Simulation summary

We ran ωB97X-D3(BJ) on gaseous OsOF2⁻ (doublet, anion of: difluorooxoosmium) and found that its Os–O interatomic distance is 1.680 angstrom, its Os–F interatomic distance (central atom to ligand) is 1.938 angstrom, its angle subtended at Os by two F atoms is 81 ° and its θ_F-Os-O is 140 °. We ran ωB97X-D3(BJ) on gaseous OsOF2 (name: difluorooxoosmium) and found that its Os–O interatomic distance is 1.622 angstrom, its Os–F interatomic distance (central atom to ligand) is 1.848 angstrom, its angle subtended at Os by two F atoms is 106 ° and its θ_F-Os-O is 127 °. When gaseous Os(OH)2⁻ (quartet, anion of: dihydroxoosmium) is calculated with ωB97X-D3(BJ), the Os–O interatomic distance (central atom to ligand) is 1.971 angstrom and the angle subtended at Os by two O atoms is 178 °. We ran ωB97X-D3(BJ) on gaseous OsO2F⁻ (singlet, anion of: fluorodioxoosmium) and found that its Os–O interatomic distance (central atom to ligand) is 1.701 angstrom, its Os–F interatomic distance is 1.944 angstrom, its θ_F-Os-O is 113 ° and its angle subtended at Os by two O atoms is 134 °. We ran ωB97X-D3(BJ) on gaseous OsOF3⁻ (singlet, anion of: trifluorooxoosmium) and found that its Os–O interatomic distance is 1.655 angstrom, its center-to-ligand d_min(Os–F) is 1.889 angstrom, its maximum Os–F distance (central atom to ligand) is 1.953 angstrom, its smallest angle between two Os–F bonds at the same Os atom is 83 °, its largest F–Os–F bond angle is 166 ° and its smallest angle between Os–F and Os–O bonds at the same Os atom is 97 °. We ran ωB97X-D3(BJ) on the oxygen-transfer redox reaction OsO4(g) + CO(g) → OsO3(g) + CO2(g) and found that its R_Os–O (reacting bond in reactant 1) is 1.69 angstrom, its Os-O Mayer BO (reacting bond, reactant 1) is 1.77 and its Hirshfeld partial charge on the Os atom of the first reactant is 0.97 e. We ran ωB97X-D3(BJ) on gaseous OsO2 (name: osmium dioxide) and found that its Os–O interatomic distance (central atom to ligand) is 1.681 angstrom and its angle subtended at Os by two O atoms is 134 °.